Relaxed structures from a DFT study of Si3H8 adsorbed on Si-terminated Mo3Si(110) precovered with 17.0 O per nm²

They can include metastable forms and reference structures, such as a clean host or a free molecule. Learned potentials proposed many of the starting structures, and made any amorphous part.

A slab (H8Mo48O23Si27), relaxed in rev-vdW-DF2 with the first 32 atoms held:
106
Lattice="11.9807 0 0 -3.9936 11.2955 0 0 0 25" pbc="T T F"
Si 5.99 0 6
Si 9.984 1.412 6
Si 1.997 2.824 6
Si 5.99 4.236 6
Si -1.997 5.648 6
Si 1.997 7.06 6
Si 5.99 8.472 6
Si -1.997 9.884 6
Mo 0.499 0.706 6.865
Mo 3.494 0.706 6.865
Mo -0.499 3.53 6.865
Mo 8.486 3.53 6.865
Mo 4.493 6.354 6.865
Mo 7.488 6.354 6.865
Mo 0.499 9.178 6.865
Mo 3.494 9.178 6.865
Mo 7.987 0.706 7.729
Mo 5.99 2.118 7.729
Mo 3.994 3.53 7.729
Mo 1.997 4.942 7.729
Mo 0 6.354 7.729
Mo -1.997 7.766 7.729
Mo 7.987 9.178 7.729
Mo 5.99 10.589 7.729
Mo 1.498 2.118 8.594
Mo 10.483 2.118 8.594
Mo 6.489 4.942 8.594
Mo 9.485 4.942 8.594
Mo 2.496 7.766 8.594
Mo 5.491 7.766 8.594
Mo -1.498 10.589 8.594
Mo 1.498 10.589 8.594
Si 7.961 2.753 9.319
Si 4.008 1.458 9.416
Si 0.003 4.205 9.438
Si 7.953 7.137 9.404
Si -0.008 8.437 9.396
Si 11.927 0.026 9.499
Si 4.048 5.65 9.471
Si 4.015 9.859 9.459
Mo 1.469 6.268 10.302
Mo -1.492 6.493 10.32
Mo 6.484 0.751 10.401
Mo 2.577 3.57 10.4
Mo -2.567 9.174 10.384
Mo 9.374 0.729 10.458
Mo 5.524 3.441 10.492
Mo 6.526 9.278 10.521
Mo 7.997 4.895 10.767
Mo -0.017 10.504 10.953
Mo 2.01 0.755 11.105
Mo 9.978 3.581 11.073
Mo 1.961 9.068 11.12
Mo 6.044 6.357 11.217
Mo 0.005 2.164 11.307
Mo 4.125 7.703 11.413
O 8.93 2.175 11.996
Mo 4.139 10.396 12.017
Mo 4.487 1.709 12.074
Mo 0.258 4.917 12.054
O 7.029 3.717 12.171
Mo 3.692 4.955 12.168
Mo -0.626 7.667 12.245
Mo 7.8 10.754 12.22
O 8.151 6.194 12.315
Mo 8.672 8.181 12.576
Mo 7.179 1.733 12.72
Si 1.831 6.966 12.654
O 10.981 1.155 12.884
Si 2.222 2.964 12.979
O 10.288 4.504 12.97
Si -1.4 10.123 12.964
O 2.634 1.365 13.149
O 5.577 5.455 13.101
O 0.604 3.16 13.161
O 3.346 6.734 13.222
O 4.71 8.739 13.189
O 2.41 9.615 13.18
Si 1.046 10.515 13.247
Si 6.302 8.961 13.378
Si 9.201 5.587 13.534
O 5.47 0.756 13.628
O 0.568 6.45 13.586
O 8.358 0.353 13.653
O -2.878 9.995 13.666
Si 6.611 4.365 13.812
O -2.015 7.021 13.804
O 3.211 3.942 13.851
O 7.243 7.863 14.049
O 6.58 10.425 14.121
Si 9.945 0.728 14.211
O 6.339 2.836 14.248
O -0.235 9.994 14.188
O 8.047 4.91 14.454
H 5.728 4.76 15.401
O 10.032 1.611 15.456
H 1.57 2.295 15.79
H 2.024 5.689 15.871
H 5.316 7.052 15.978
H 3.962 2.035 16.182
Si 5.128 5.665 16.484
Si 2.7 2.633 16.709
Si 2.91 4.977 16.839
H 6.026 5.409 17.646
H 2.412 2.072 18.06
H 2.586 5.475 18.214

A slab (H8Mo48O23Si27), relaxed in rev-vdW-DF2 with the first 32 atoms held:
106
Lattice="11.9807 0 0 -3.9936 11.2955 0 0 0 25" pbc="T T F"
Si 5.99 0 6
Si 9.984 1.412 6
Si 1.997 2.824 6
Si 5.99 4.236 6
Si -1.997 5.648 6
Si 1.997 7.06 6
Si 5.99 8.472 6
Si -1.997 9.884 6
Mo 0.499 0.706 6.865
Mo 3.494 0.706 6.865
Mo -0.499 3.53 6.865
Mo 8.486 3.53 6.865
Mo 4.493 6.354 6.865
Mo 7.488 6.354 6.865
Mo 0.499 9.178 6.865
Mo 3.494 9.178 6.865
Mo 7.987 0.706 7.729
Mo 5.99 2.118 7.729
Mo 3.994 3.53 7.729
Mo 1.997 4.942 7.729
Mo 0 6.354 7.729
Mo -1.997 7.766 7.729
Mo 7.987 9.178 7.729
Mo 5.99 10.589 7.729
Mo 1.498 2.118 8.594
Mo 10.483 2.118 8.594
Mo 6.489 4.942 8.594
Mo 9.485 4.942 8.594
Mo 2.496 7.766 8.594
Mo 5.491 7.766 8.594
Mo -1.498 10.589 8.594
Mo 1.498 10.589 8.594
Si 7.976 2.74 9.316
Si 4.01 1.458 9.415
Si 0.002 4.213 9.427
Si 7.957 7.139 9.411
Si -0.004 8.436 9.389
Si 11.94 0.011 9.466
Si 4.049 5.654 9.475
Si 4.042 9.884 9.469
Mo 1.472 6.263 10.306
Mo -1.488 6.486 10.322
Mo 6.493 0.741 10.4
Mo 2.581 3.571 10.392
Mo -2.545 9.157 10.375
Mo 5.518 3.437 10.49
Mo 6.534 9.273 10.55
Mo 9.435 0.767 10.614
Mo 7.979 4.896 10.77
Mo -0.012 10.502 10.955
Mo 2.025 0.736 11.097
Mo 9.973 3.616 11.074
Mo 1.96 9.064 11.121
Mo 0.021 2.184 11.221
Mo 6.034 6.357 11.222
Mo 4.112 7.704 11.437
O 8.852 2.277 12.011
Mo 0.263 4.887 12.049
Mo 4.08 10.364 12.042
Mo 4.483 1.71 12.078
O 6.958 3.734 12.159
Mo 3.664 4.946 12.175
Mo 7.924 10.736 12.201
O 8.129 6.18 12.326
Mo -0.632 7.638 12.258
O 10.709 1.005 12.464
Mo 8.678 8.154 12.573
Mo 7.132 1.737 12.711
Si 1.812 6.955 12.659
Si 2.178 2.949 12.968
O 10.295 4.505 12.967
Si -1.387 10.074 12.955
O 2.631 1.365 13.138
O 0.544 3.074 13.125
O 5.543 5.473 13.112
O 3.325 6.728 13.23
O 4.681 8.736 13.229
O 2.377 9.587 13.207
Si 6.283 8.99 13.293
Si 1.028 10.506 13.261
Si 9.188 5.564 13.537
O 5.451 0.747 13.635
O 0.559 6.414 13.592
O 8.294 0.346 13.683
O -2.865 9.949 13.669
Si 6.572 4.37 13.806
O -2.032 6.997 13.819
O 3.134 3.948 13.855
O 7.223 7.906 14.007
Si 9.903 0.733 14.058
O 6.588 10.464 14.052
O 6.268 2.847 14.238
O -0.249 9.988 14.205
O 8.026 4.878 14.442
O 10.217 1.783 15.121
H 5.724 4.78 15.418
H 1.588 2.276 15.776
H 1.987 5.684 15.89
H 5.266 7.078 15.943
H 3.993 2.06 16.129
Si 5.097 5.698 16.475
Si 2.727 2.627 16.679
Si 2.894 4.972 16.838
H 5.993 5.481 17.647
H 2.469 2.044 18.028
H 2.573 5.446 18.223

A slab (H8Mo48O23Si27), relaxed in rev-vdW-DF2 with the first 32 atoms held:
106
Lattice="11.9807 0 0 -3.9936 11.2955 0 0 0 25" pbc="T T F"
Si 5.99 0 6
Si 9.984 1.412 6
Si 1.997 2.824 6
Si 5.99 4.236 6
Si -1.997 5.648 6
Si 1.997 7.06 6
Si 5.99 8.472 6
Si -1.997 9.884 6
Mo 0.499 0.706 6.865
Mo 3.494 0.706 6.865
Mo -0.499 3.53 6.865
Mo 8.486 3.53 6.865
Mo 4.493 6.354 6.865
Mo 7.488 6.354 6.865
Mo 0.499 9.178 6.865
Mo 3.494 9.178 6.865
Mo 7.987 0.706 7.729
Mo 5.99 2.118 7.729
Mo 3.994 3.53 7.729
Mo 1.997 4.942 7.729
Mo 0 6.354 7.729
Mo -1.997 7.766 7.729
Mo 7.987 9.178 7.729
Mo 5.99 10.589 7.729
Mo 1.498 2.118 8.594
Mo 10.483 2.118 8.594
Mo 6.489 4.942 8.594
Mo 9.485 4.942 8.594
Mo 2.496 7.766 8.594
Mo 5.491 7.766 8.594
Mo -1.498 10.589 8.594
Mo 1.498 10.589 8.594
Si 4.017 1.393 9.449
Si -0.028 4.283 9.445
Si 3.99 5.59 9.431
Si 7.993 7.011 9.434
Si -0.034 8.514 9.444
Si 7.989 11.254 9.369
Si 8.012 2.825 9.499
Si 4.011 9.941 9.457
Mo 2.535 3.569 10.335
Mo 1.476 6.32 10.28
Mo -2.563 9.114 10.315
Mo 6.521 0.76 10.414
Mo 5.483 3.505 10.436
Mo -1.466 6.4 10.38
Mo 6.504 9.231 10.372
Mo 9.443 0.632 10.479
Mo 0.022 2.148 10.917
Mo 5.967 6.347 10.998
Mo 3.962 7.725 10.986
Mo 1.987 9.167 11.053
Mo 1.988 0.701 11.181
Mo 0.025 10.617 11.299
Mo 10.057 3.605 11.397
Mo 8.018 4.878 11.38
O 10.868 0.783 12.045
Mo 0.695 4.845 12.028
Mo 8.276 7.601 12.033
Mo 4.353 2.072 12.121
Mo 3.298 5.078 12.121
Mo -0.378 7.932 12.115
Mo 7.614 2.181 12.163
Mo 4.363 10.215 12.192
Mo 7.008 10.061 12.677
O -3.112 11.004 12.745
O 6.574 6.83 12.901
Si -2.367 9.544 12.896
O 1.385 8.629 13.03
O 4.9 0.251 13.053
O 2.567 1.424 13.066
O 7.199 4.031 13.135
Si -1.619 5.992 13.111
Si 1.223 2.406 13.178
O 9.464 2.535 13.157
Si 5.562 4.141 13.169
O -1.017 4.478 13.19
O 8.745 5.915 13.183
Si 2.602 7.557 13.227
O -0.791 9.742 13.176
O 1.869 6.101 13.319
Si 5.033 7.301 13.418
O 1.874 3.859 13.496
O 5.55 8.959 13.48
Si 10.546 1.405 13.627
O 4.812 5.485 13.802
O 8.388 8.807 13.784
O 3.252 10.226 13.847
Si 6.311 0.221 13.86
O 4.833 2.862 13.887
O 7.146 1.573 14
O -0.853 7.134 13.959
O 10.072 0.002 14.222
O 0.002 1.963 14.221
O 3.708 7.597 14.441
H 5.742 0.222 15.445
H 0.348 9.552 15.482
H 3.034 2.055 15.666
H -3.347 10.484 15.715
Si 0.679 10.739 16.308
Si 3.002 1.041 16.756
Si -3.051 11.228 16.968
H -0.134 0.919 17.265
H 1.554 10.372 17.458
H 3.415 1.679 18.044
H -2.934 10.258 18.097

A slab (H8Mo48O23Si27), relaxed in rev-vdW-DF2 with the first 32 atoms held:
106
Lattice="11.9807 0 0 -3.9936 11.2955 0 0 0 25" pbc="T T F"
Si 5.99 0 6
Si 9.984 1.412 6
Si 1.997 2.824 6
Si 5.99 4.236 6
Si -1.997 5.648 6
Si 1.997 7.06 6
Si 5.99 8.472 6
Si -1.997 9.884 6
Mo 0.499 0.706 6.865
Mo 3.494 0.706 6.865
Mo -0.499 3.53 6.865
Mo 8.486 3.53 6.865
Mo 4.493 6.354 6.865
Mo 7.488 6.354 6.865
Mo 0.499 9.178 6.865
Mo 3.494 9.178 6.865
Mo 7.987 0.706 7.729
Mo 5.99 2.118 7.729
Mo 3.994 3.53 7.729
Mo 1.997 4.942 7.729
Mo 0 6.354 7.729
Mo -1.997 7.766 7.729
Mo 7.987 9.178 7.729
Mo 5.99 10.589 7.729
Mo 1.498 2.118 8.594
Mo 10.483 2.118 8.594
Mo 6.489 4.942 8.594
Mo 9.485 4.942 8.594
Mo 2.496 7.766 8.594
Mo 5.491 7.766 8.594
Mo -1.498 10.589 8.594
Mo 1.498 10.589 8.594
Si 4.017 1.393 9.449
Si -0.028 4.283 9.445
Si 3.99 5.59 9.431
Si 7.992 7.011 9.434
Si -0.034 8.514 9.444
Si 7.989 11.253 9.369
Si 8.012 2.825 9.499
Si 4.01 9.941 9.457
Mo 2.535 3.569 10.335
Mo 1.476 6.32 10.28
Mo -2.563 9.114 10.315
Mo 6.521 0.76 10.414
Mo 5.483 3.505 10.436
Mo -1.466 6.4 10.38
Mo 6.503 9.231 10.372
Mo 9.443 0.631 10.48
Mo 0.022 2.148 10.916
Mo 5.967 6.346 10.998
Mo 3.962 7.725 10.986
Mo 1.987 9.168 11.053
Mo 1.988 0.701 11.181
Mo 0.025 10.617 11.299
Mo 10.056 3.605 11.397
Mo 8.018 4.878 11.381
O 10.868 0.783 12.044
Mo 0.695 4.846 12.027
Mo 8.276 7.601 12.033
Mo 4.353 2.073 12.12
Mo 3.297 5.078 12.121
Mo -0.378 7.932 12.115
Mo 7.614 2.182 12.163
Mo 4.362 10.214 12.191
Mo 7.009 10.061 12.677
O -3.112 11.005 12.746
O 6.574 6.83 12.901
Si -2.367 9.545 12.895
O 1.385 8.63 13.03
O 4.9 0.251 13.053
O 2.567 1.425 13.065
O 7.199 4.031 13.136
Si -1.619 5.992 13.111
Si 1.224 2.407 13.178
O 9.464 2.535 13.157
Si 5.562 4.142 13.169
O -1.018 4.478 13.19
O 8.745 5.916 13.183
Si 2.601 7.557 13.227
O -0.791 9.742 13.176
O 1.868 6.102 13.319
Si 5.033 7.303 13.416
O 1.874 3.86 13.496
O 5.551 8.959 13.481
Si 10.546 1.406 13.626
O 4.811 5.485 13.801
O 8.389 8.808 13.784
O 3.252 10.226 13.847
Si 6.311 0.221 13.859
O 4.832 2.863 13.887
O 7.146 1.573 14
O -0.852 7.133 13.959
O 10.072 0.003 14.221
O 0.002 1.965 14.22
O 3.708 7.597 14.44
H 5.743 0.22 15.446
H 0.351 9.547 15.503
H 3.042 2.055 15.672
H -3.34 10.465 15.751
Si 0.685 10.741 16.319
Si 3.01 1.045 16.765
Si -3.04 11.228 16.992
H -0.126 0.917 17.282
H 1.57 10.383 17.465
H 3.425 1.688 18.049
H -2.911 10.274 18.134

A slab (H8Mo48O23Si27), relaxed in rev-vdW-DF2 with the first 32 atoms held:
106
Lattice="11.9807 0 0 -3.9936 11.2955 0 0 0 25" pbc="T T F"
Si 5.99 0 6
Si 9.984 1.412 6
Si 1.997 2.824 6
Si 5.99 4.236 6
Si -1.997 5.648 6
Si 1.997 7.06 6
Si 5.99 8.472 6
Si -1.997 9.884 6
Mo 0.499 0.706 6.865
Mo 3.494 0.706 6.865
Mo -0.499 3.53 6.865
Mo 8.486 3.53 6.865
Mo 4.493 6.354 6.865
Mo 7.488 6.354 6.865
Mo 0.499 9.178 6.865
Mo 3.494 9.178 6.865
Mo 7.987 0.706 7.729
Mo 5.99 2.118 7.729
Mo 3.994 3.53 7.729
Mo 1.997 4.942 7.729
Mo 0 6.354 7.729
Mo -1.997 7.766 7.729
Mo 7.987 9.178 7.729
Mo 5.99 10.589 7.729
Mo 1.498 2.118 8.594
Mo 10.483 2.118 8.594
Mo 6.489 4.942 8.594
Mo 9.485 4.942 8.594
Mo 2.496 7.766 8.594
Mo 5.491 7.766 8.594
Mo -1.498 10.589 8.594
Mo 1.498 10.589 8.594
Si -0.033 4.28 9.444
Si 3.982 5.601 9.413
Si 7.969 7.014 9.437
Si -0.034 8.511 9.445
Si 7.982 11.242 9.384
Si 4.023 1.374 9.453
Si 8.025 2.806 9.496
Si 4.012 9.943 9.473
Mo 5.467 3.486 10.349
Mo 2.536 3.575 10.308
Mo 1.465 6.319 10.284
Mo -2.559 9.124 10.308
Mo -1.474 6.396 10.372
Mo 6.504 9.24 10.405
Mo 9.444 0.631 10.496
Mo 6.535 0.753 10.466
Mo -0.001 2.144 10.915
Mo 3.963 7.714 10.966
Mo 5.891 6.302 11.071
Mo 1.972 9.153 11.059
Mo 1.991 0.708 11.169
Mo 8.018 4.902 11.294
Mo 10.03 3.604 11.394
Mo 0.029 10.62 11.371
Mo 4.34 2.131 12.043
Mo 0.668 4.862 12.014
Mo 8.267 7.643 12.006
O 10.837 0.808 12.075
Mo -0.384 7.915 12.114
Mo 7.527 2.3 12.193
Mo 3.333 4.784 12.219
Mo 4.368 10.133 12.237
Mo 7.012 10.102 12.742
O -3.107 11.027 12.75
O 6.533 6.96 12.844
Si -2.361 9.56 12.899
O 2.567 1.463 13.024
O 1.394 8.565 13.014
O 4.763 0.305 13.12
O 7.113 4.131 13.087
O 8.708 5.935 13.142
Si -1.656 5.993 13.105
Si 1.177 2.373 13.169
O 9.398 2.561 13.189
O -1.052 4.481 13.171
Si 2.638 7.491 13.153
O -0.778 9.712 13.184
Si 6.381 0.276 13.319
O 1.916 6.041 13.324
O 1.816 3.838 13.461
Si 5.653 4.75 13.476
O 4.521 3.565 13.621
Si 10.495 1.446 13.653
O 5.596 9.002 13.679
O 8.392 8.827 13.785
O 3.233 10.3 13.843
O -0.866 7.116 13.947
Si 5.222 7.385 13.867
O 6.929 1.663 13.963
O -0.039 1.995 14.226
O 10.063 0.036 14.255
O 3.672 7.592 14.421
O 5.503 5.897 14.657
H 2.875 2.088 15.641
H 0.135 9.691 15.777
H -3.399 10.54 15.832
H 5.788 0.163 15.908
Si 0.598 10.858 16.582
Si 2.896 1.172 16.824
Si 0.831 0.085 17.045
H -0.308 1.037 17.205
H 1.029 10.38 17.93
H 3.173 2.007 18.033
H -3.118 10.473 18.231

A slab (H8Mo48O23Si27), relaxed in rev-vdW-DF2 with the first 32 atoms held:
106
Lattice="11.9807 0 0 -3.9936 11.2955 0 0 0 25" pbc="T T F"
Si 5.99 0 6
Si 9.984 1.412 6
Si 1.997 2.824 6
Si 5.99 4.236 6
Si -1.997 5.648 6
Si 1.997 7.06 6
Si 5.99 8.472 6
Si -1.997 9.884 6
Mo 0.499 0.706 6.865
Mo 3.494 0.706 6.865
Mo -0.499 3.53 6.865
Mo 8.486 3.53 6.865
Mo 4.493 6.354 6.865
Mo 7.488 6.354 6.865
Mo 0.499 9.178 6.865
Mo 3.494 9.178 6.865
Mo 7.987 0.706 7.729
Mo 5.99 2.118 7.729
Mo 3.994 3.53 7.729
Mo 1.997 4.942 7.729
Mo 0 6.354 7.729
Mo -1.997 7.766 7.729
Mo 7.987 9.178 7.729
Mo 5.99 10.59 7.729
Mo 1.498 2.118 8.594
Mo 10.483 2.118 8.594
Mo 6.49 4.942 8.594
Mo 9.485 4.942 8.594
Mo 2.496 7.766 8.594
Mo 5.491 7.766 8.594
Mo -1.498 10.59 8.594
Mo 1.498 10.59 8.594
Si 4.032 1.398 9.42
Si 8 2.857 9.445
Si 0.013 4.297 9.447
Si 3.998 5.596 9.438
Si -0.02 8.509 9.443
Si 4.024 9.934 9.434
Si 7.984 11.255 9.356
Si 7.943 7.061 9.482
Mo 2.498 3.553 10.299
Mo 1.466 6.3 10.334
Mo 9.525 0.652 10.39
Mo 6.622 0.765 10.371
Mo 5.451 3.478 10.396
Mo -1.497 6.375 10.362
Mo -2.586 9.173 10.454
Mo 6.485 9.273 10.451
Mo 0.049 2.167 10.926
Mo 4.011 7.691 10.976
Mo 2.051 0.683 11.116
Mo 10.045 3.553 11.072
Mo 2.121 9.182 11.209
Mo 0.102 10.678 11.211
Mo 8.013 4.897 11.333
Mo 5.878 6.199 11.343
Mo -0.276 7.846 11.978
O 10.953 0.736 12.142
Mo 4.318 1.988 12.12
Mo 7.818 2.245 12.086
Mo 3.22 4.952 12.085
Mo 8.227 7.525 12.054
Mo 0.603 4.9 12.212
O -2.768 10.484 12.356
Mo 4.911 10.973 12.648
Mo 7.292 10.023 12.683
Si 6.362 0.276 12.887
O -0.569 9.682 12.855
O 3.129 10.08 12.936
O 9.701 2.84 13.033
O 1.431 8.421 13.03
O 2.545 1.306 13.074
Si 1.296 2.388 13.123
Si 5.701 3.857 13.076
O 8.87 5.844 13.132
O 6.529 7.04 13.125
O 4.782 0.233 13.169
O 7.323 3.954 13.198
O 4.963 5.303 13.175
Si 2.73 7.424 13.225
Si -1.51 6.07 13.305
Si 5.143 7.981 13.28
Si -2.026 9.176 13.43
O 1.99 3.801 13.472
O 2.01 6.004 13.486
Si 10.653 1.65 13.615
O 7.423 1.13 13.806
O 8.407 8.696 13.815
O 5.78 9.377 13.845
O 4.905 2.736 13.927
O -1.25 7.643 13.94
O -0.571 4.96 13.954
O 9.874 0.444 14.321
O 0.142 1.956 14.256
O 3.909 7.663 14.363
H -1.748 10.143 14.788
H 1.619 10.63 15.647
H 2.881 2.217 15.774
H -3.708 10.864 15.942
Si -2.263 10.612 16.198
H 6.337 1.457 16.647
Si 5.389 0.315 16.748
Si 3.171 1.098 16.71
H -2.076 9.359 16.984
H 2.733 1.482 18.091
H 1.575 10.907 18.053

A slab (Mo48O23Si24), relaxed in rev-vdW-DF2 with the first 32 atoms held:
95
Lattice="11.9807 0 0 -3.9936 11.2955 0 0 0 25" pbc="T T F"
Si 5.99 0 6
Si 9.984 1.412 6
Si 1.997 2.824 6
Si 5.99 4.236 6
Si -1.997 5.648 6
Si 1.997 7.06 6
Si 5.99 8.472 6
Si -1.997 9.884 6
Mo 0.499 0.706 6.865
Mo 3.494 0.706 6.865
Mo -0.499 3.53 6.865
Mo 8.486 3.53 6.865
Mo 4.493 6.354 6.865
Mo 7.488 6.354 6.865
Mo 0.499 9.178 6.865
Mo 3.494 9.178 6.865
Mo 7.987 0.706 7.729
Mo 5.99 2.118 7.729
Mo 3.994 3.53 7.729
Mo 1.997 4.942 7.729
Mo 0 6.354 7.729
Mo -1.997 7.766 7.729
Mo 7.987 9.178 7.729
Mo 5.99 10.589 7.729
Mo 1.498 2.118 8.594
Mo 10.483 2.118 8.594
Mo 6.489 4.942 8.594
Mo 9.485 4.942 8.594
Mo 2.496 7.766 8.594
Mo 5.491 7.766 8.594
Mo -1.498 10.589 8.594
Mo 1.498 10.589 8.594
Si 7.976 2.739 9.315
Si 4.007 1.456 9.416
Si 0 4.212 9.43
Si 7.955 7.144 9.413
Si -0.004 8.435 9.388
Si 11.94 0.011 9.468
Si 4.047 5.654 9.48
Si 4.039 9.884 9.47
Mo 1.47 6.261 10.308
Mo -1.488 6.489 10.322
Mo 6.491 0.743 10.4
Mo 2.579 3.573 10.398
Mo -2.542 9.157 10.374
Mo 5.499 3.438 10.477
Mo 6.531 9.273 10.548
Mo 9.431 0.768 10.618
Mo 7.993 4.905 10.753
Mo -0.011 10.502 10.954
Mo 2.026 0.736 11.1
Mo 9.97 3.612 11.079
Mo 1.959 9.061 11.119
Mo 0.02 2.179 11.222
Mo 6.029 6.354 11.235
Mo 4.117 7.691 11.444
O 8.859 2.273 12.027
Mo 4.081 10.357 12.043
Mo 4.482 1.713 12.084
O 6.966 3.714 12.113
Mo 0.258 4.884 12.051
Mo 3.659 4.935 12.199
Mo 7.921 10.729 12.201
O 8.124 6.169 12.329
Mo -0.634 7.634 12.264
O 10.708 0.996 12.459
Mo 8.675 8.146 12.567
Mo 7.134 1.708 12.702
Si 1.81 6.95 12.664
Si 2.172 2.943 12.982
O 10.289 4.504 12.97
Si -1.389 10.076 12.953
O 2.629 1.362 13.149
O 0.537 3.068 13.124
O 5.542 5.45 13.176
O 3.325 6.727 13.229
O 4.682 8.731 13.229
O 2.379 9.58 13.2
Si 6.284 8.985 13.308
Si 1.03 10.501 13.262
Si 9.183 5.561 13.548
O 5.458 0.74 13.634
O 0.555 6.408 13.593
O 8.293 0.328 13.689
Si 6.619 4.33 13.697
O -2.866 9.937 13.664
O -2.038 6.995 13.822
O 3.11 3.956 13.862
O 7.227 7.897 14.006
Si 9.9 0.73 14.06
O 6.592 10.463 14.054
O 6.236 2.878 14.237
O -0.248 9.976 14.197
O 8.007 4.864 14.432
O 10.211 1.799 15.102
